DFT results

a-InGaZnO (In:Ga:Zn = 1:3:6), Zn atom (bonded to 4 O; 3.05 Å from the defect) at interstitial H (charge +1; as a hydroxyl; nearest metals Zn at 2.4 Å, Zn at 2.5 Å, Zn at 2.7 Å, Ga at 2.9 Å and In at 2.9 Å)
functional: r²SCAN
remark: not checked against measurements; a learned potential made the glass; without the cell's charged background, about 0.2 eV higher per unit of positive charge; with the core hole its sign may differ
initial-state Zn 1s binding-energy shift (relative to its element's mean in the defect-free film): -0.37 eV
initial-state Zn 1s binding-energy shift (relative to the same atom without the defect): 0.14 eV